At the DD-PBE0 level, interstitial O in loosely packed, low-density amorphous InGaZnO4 (5.24 g/cm³) (at a site where it rests at charge 0 as a peroxide ion, with O bonded to Ga at 1.93 Å, In at 2.28 Å, and O bonded to Zn at 1.96 Å, In at 2.22 Å, Fermi level at the conduction band minimum, against ½O2) (remark: a learned potential made the glass; not checked against measurements, and a related check on crystals missed; a single hole may be bound too weakly; one site in one model; a lower form of another sort isn't counted) shows a formation energy at charge -1 of 0.04 eV. At the rev-vdW-DF2 level, Rh(CO) adsorbed on Rh(211) (remark: this method missed its lab check) shows a ΔE_f [Rh(s), CH4(g), H2O(g), H2(g) reference] of 1.02 eV. According to optB88-vdW//rev-vdW-DF2, Mo(cyclo[C(CH2CH2)CHCHCHCH])(EtCp) adsorbed on Mo(110) (remark: the same calculation in rev-vdW-DF2 missed its lab check) has a formation energy E_f with respect to solid molybdenum and gaseous CH4 and H2 of 10.68 eV. According to rev-vdW-DF2, atomic H on CO-precovered Ir(111) (5.6 CO/nm²) (surface cell area 1.61 nm²) (remark: this method missed its lab check on clean surfaces) has an E_form (ref. H2(g)) of -0.44 eV. At the rev-vdW-DF2 level, SiH3SiH2 on acac-precovered Ru(0001) (2.5 acac/nm²) (1.59 nm² cell, acac: acetylacetonate) (remark: this method missed its lab check on clean surfaces; an adsorbate has partly split) shows an E_form using SiH4 gas and H2 gas as references of -3.51 eV. At the optB88-vdW//rev-vdW-DF2 level, CHCO* on Co(0001) (remark: the same calculation in rev-vdW-DF2 missed its lab check) shows a formation energy E_f with respect to gaseous CH4, H2O and H2 of 2.49 eV. According to rev-vdW-DF2, Ta((CH3)3CN) adsorbed on N-terminated ε-TaN(10-11) (remark: this method missed its lab check) has a ΔE_f [Ta(s), CH4(g), NH3(g), H2(g) reference] of 1.92 eV. According to RPBE//rev-vdW-DF2, SiClCH2CHCH2 on Si-terminated CoSi2(111) (remark: the same calculation in rev-vdW-DF2 missed its lab check) has an energy of formation from CH4(g), SiH4(g), HCl(g) and H2(g) of 2.47 eV. At the HSE06 level, a-In-Ga-Zn-O (In:Ga:Zn = 3:1:1) containing an O_i defect (at a site where it rests at charge 0 as a peroxide ion, with O bonded to In at 2.16 Å, In at 2.19 Å, and O bonded to In at 2.16 Å, In at 2.19 Å, Zn at 2.48 Å, Fermi level at the conduction band minimum, against ½O2) (remark: a learned potential made the glass; not checked against measurements, and a related check on crystals missed; a single hole may be bound too weakly; one site in one model) shows a formation energy at charge -1 of 0.40 eV. According to rev-vdW-DF2, NiI adsorbed on Ni/Si-terminated NiSi(111) (remark: this method missed its lab check) has a formation energy E_f with respect to solid nickel and gaseous HI and H2 of -2.28 eV. According to HSE06, H_i near the a-HfO2/a-Al2O3 interface (within amorphous Al2O3, 0.8 Å off interface 2, attached to 1 O in charge state q = +1, to 2 Hf in charge state q = -1, electron chemical potential at the VBM of a-HfO2, H2 molecules as reference) (remark: one site in one model; its depth differs with its charge; not checked against measurements) has a formation energy of the defect with charge q = +1 of -2.90 eV. According to HISS, a substitutional fluorine impurity (F_O) in amorphous In-Ga-Zn-O of composition In:Ga:Zn = 1:2:1 (E_F at the CB minimum, chemical potentials set to half the F2 and O2 energies, oxygen site previously 1.85 Å from Ga, 1.94 Å from Zn and 2.27 Å from In) (remark: a learned potential made the glass; not checked against measurements; one site in one model) has a formation energy at charge +1 of -0.63 eV and a formation energy at charge -1 of 0.21 eV. At the optB88-vdW//rev-vdW-DF2 level, AlH(CH3) on Al-terminated Al3Ta(110) (remark: the same calculation in rev-vdW-DF2 missed its lab check) shows a ΔE_form with Al(s) and CH4(g) as reference states of -0.05 eV. At the RPBE//rev-vdW-DF2 level, adsorbed cyclo[C(CH2CH3)(SiCl)CHCHCHCH] on the Si-terminated NiSi2(111) surface (remark: the same calculation in rev-vdW-DF2 missed its lab check) shows an energy of formation from CH4(g), SiH4(g), HCl(g) and H2(g) of 7.63 eV. According to rev-vdW-DF2, CCHCC adsorbed on Al/Ir-terminated IrAl(110) (remark: this method missed its lab check) has an E_form using CH4 gas and H2 gas as references of 6.56 eV. According to optB88-vdW//rev-vdW-DF2, SiH2N(CH3)2 on the Si-terminated C49-TiSi2(021) surface (a < c < b) (remark: the same calculation in rev-vdW-DF2 missed its lab check) has an energy of formation from CH4(g), NH3(g), SiH4(g) and H2(g) of 0.47 eV.